Calculated properties

Calculations on the hexagonal AlNbTiC(11$\bar{2}$0) surface (P$\bar{6}$m2) (6.2 Å film) with DFT-PBE yield a mean nearest-neighbour distance of 2.232 angstrom, a slab thickness between the outermost nuclei of 4.568 angstrom and a minimum atomic pair distance r$_{min}$ of 2.018 angstrom. With DFT-PBEsol, we obtain for the wurtzite GaN(10$\bar{1}$0) surface (5.5 Å film) an E$_{surf}$ of 1.62 J/m2.